Formula; Space group; Theory; r2SCAN electron mean free path at 300 K [nm]
CuLaSb2; P4/nmm; phonons alone in r2SCAN, at 300 K; 5.4